First-principles data

[DFT-PBEsol] RhB [P6_3/mmc]: formation energy = -0.40 eV per atom
[DFT-PBE] TaNbW2S8, sheet: formation energy = -0.95 eV per atom
[PBE+rVV10L] Ge2BiSbTe5 [Cm] (remark: doubtful: it includes the strain energy of another functional's geometry): formation energy = -0.08 eV per atom
[SevenNet-l3i5 (machine-learned potential)] SiTiN2 [R-3m]: formation energy = -1.06 eV per atom